Calculated properties

r2SCAN meta-GGA predicts that monoclinic InS₂BrO₈ in C2/m has a mean Bader effective charge QB of In of 2.24 e, a mean Bader effective charge QB of S of 4.13 e, a mean Bader effective charge QB of Br of 0.45 e and a mean Bader effective charge QB of O of -1.37 e.
r2SCAN meta-GGA predicts that Ti10CoSnSb4 in I422 has a mean Bader effective charge QB of Ti of 0.98 e, a mean Bader effective charge QB of Co of -1.47 e, a mean Bader effective charge QB of Sn of -1.46 e and a mean Bader effective charge QB of Sb of -1.72 e.
r2SCAN meta-GGA predicts that hexagonal BaPd₆Ga₄ in P6̄m2 has a mean Bader effective charge QB of Ba of 1.23 e, a mean Bader effective charge QB of Pd of -0.46 e and a mean Bader effective charge QB of Ga of 0.39 e.
r2SCAN meta-GGA gives tetragonal Pd₇InGa₂ in I4/mmm a mean Bader effective charge QB of Pd of -0.31 e, a mean Bader effective charge QB of In of 0.84 e and a mean Bader effective charge QB of Ga of 0.65 e.
r2SCAN meta-GGA predicts that tetragonal YRuGe in I4/mmm has a mean Bader effective charge QB of Y of 1.65 e, a mean Bader effective charge QB of Ru of -0.73 e and a mean Bader effective charge QB of Ge of -0.92 e.
r2SCAN+rVV10 gives triclinic C₂₆H₂₆Br₂N₄O₂ in P1̄ a mean Bader effective charge QB of C of 0.26 e, a mean Bader effective charge QB of H of 0.04 e, a mean Bader effective charge QB of O of -1.22 e, a mean Bader effective charge QB of N of -1.32 e and a mean Bader effective charge QB of Br of -0.07 e.
r2SCAN meta-GGA predicts that orthorhombic Pd₃InSn₂ in Cmcm has a mean Bader effective charge QB of Pd of -0.64 e, a mean Bader effective charge QB of In of 0.66 e and a mean Bader effective charge QB of Sn of 0.63 e.
r2SCAN meta-GGA predicts that tetragonal Y₂ScRh₄Ge₃ in P4̄m2 has a mean Bader effective charge QB of Y of 1.77 e, a mean Bader effective charge QB of Sc of 1.49 e, a mean Bader effective charge QB of Rh of -1.08 e and a mean Bader effective charge QB of Ge of -0.24 e.
r2SCAN meta-GGA gives monoclinic CaCuF₅ in C2/c a mean Bader effective charge QB of Ca of 1.71 e, a mean Bader effective charge QB of Cu of 1.79 e and a mean Bader effective charge QB of F of -0.70 e.
r2SCAN meta-GGA gives superfluorous phase B (Mg₁₀Si₃O₁₄F₄) a mean Bader effective charge QB of Mg of 1.76 e, a mean Bader effective charge QB of Si of 3.30 e, a mean Bader effective charge QB of O of -1.71 e and a mean Bader effective charge QB of F of -0.91 e.
r2SCAN meta-GGA gives rhombohedral KTl₂In₃F₁₂ in R3̄m a mean Bader effective charge QB of K of 0.91 e, a mean Bader effective charge QB of Tl of 0.90 e, a mean Bader effective charge QB of In of 2.20 e and a mean Bader effective charge QB of F of -0.78 e.
r2SCAN meta-GGA predicts that cubic Ti₃InB in Pm3̄m has a mean Bader effective charge QB of Ti of 1.27 e, a mean Bader effective charge QB of In of -1.45 e and a mean Bader effective charge QB of B of -2.36 e.
r2SCAN+rVV10 gives rhombohedral Na₂SnGeCl₆ in R3 a mean Bader effective charge QB of Na of 0.88 e, a mean Bader effective charge QB of Sn of 1.31 e, a mean Bader effective charge QB of Ge of 1.18 e and a mean Bader effective charge QB of Cl of -0.71 e.
r2SCAN+rVV10 gives monoclinic C₁₃H₁₄O₇ in C2/c a mean Bader effective charge QB of C of 0.23 e, a mean Bader effective charge QB of H of 0.40 e and a mean Bader effective charge QB of O of -1.23 e.
r2SCAN+rVV10 gives orthorhombic Ac₂NI₂Cl in Ibam a mean Bader effective charge QB of Ac of 2.07 e, a mean Bader effective charge QB of N of -1.84 e, a mean Bader effective charge QB of I of -0.74 e and a mean Bader effective charge QB of Cl of -0.81 e.
r2SCAN meta-GGA predicts that rhombohedral CsTcF₆ in R3̄m has a mean Bader effective charge QB of Cs of 0.97 e, a mean Bader effective charge QB of Tc of 2.72 e and a mean Bader effective charge QB of F of -0.61 e.